Ir5Al6(001) slab [Immm], 12.7 Å thick film / r2SCAN+rVV10 / γ_surf 2.17 J/m^2